Computed values

## LuSb24As7S48 [Cm, monoclinic]
HSE results
computed fundamental gap including spin–orbit effects: 1.82 eV